* TaNb2Ni2Al7 [Cm], at 16 GPa: HSE06 hybrid DFT theoretical E_gap 0.00 eV
* vanadium iridium nickel silicide V₂IrNi₂Si₄ [P3m1, No. 156], +2% axial strain in the [0001] direction: DFT-LDA theoretical E_gap 0.00 eV
* NaSr2Fe2N3 [C2/c], -4.5% uniaxial strain along [100]: HSE06 hybrid DFT theoretical E_gap 1.72 eV
* CuAuInSn2 [P3m1]: HSE06 hybrid DFT theoretical E_gap 0.00 eV
* calcium rhodium selenide CaRhSe₃ [Cmcm, No. 63], biaxially strained by +2% in the (001) plane: HSE06 hybrid DFT theoretical E_gap 0.00 eV
* Mg4SSe3 [Pmm2]: r2SCANh theoretical E_gap 3.86 eV
* CH8N4O4Te [P-1], +2% biaxial strain in the (100) plane: RS-DDH theoretical E_gap 6.14 eV
* TiV2Mo [Immm], on the lattice of TiV2Cr: r2SCAN meta-GGA theoretical E_gap 0.00 eV
* cesium thallium indium chloride CsTlIn₂Cl₄ [P2/m, No. 10]: HSE06 hybrid DFT theoretical E_gap 2.90 eV
* intermetallic Mo₂Ni [I4/mcm, No. 140], biaxially strained by -0.8% in the (001) plane: SOGGA theoretical E_gap 0.00 eV
* iron silicide Fe₂Si [P3̄m1, No. 164], +1% (0001) biaxial strain, out-of-plane dimension fixed: HSE06 hybrid DFT theoretical E_gap 0.00 eV
* potassium rubidium lithium telluride KRb₃Li₄Te₄ [Fmm2, No. 42]: HISS theoretical E_gap 3.43 eV